{"formula": "CeTeCl", "sg": "Pnma", "xc": "r²SCAN+rVV10", "modulus of elasticity in shear [GPa]": 31.2, "modulus of elasticity [GPa]": 80.2, "Poisson's ratio": 0.29, "mass density [g/cm^3]": 6.09, "hydrostatic bulk modulus [GPa]": 62.2, "elastic anisotropy index Aᵁ": 0.26}